Simulation summary

Task: estimate the vdW-DF-cx result for a (010) slab of Ti₂Ni₂GeSi (space group Pmc2₁) (7.0 Å slab).
Answer: density of states within about 0.2 eV of the Fermi energy 1.030 states/eV per atom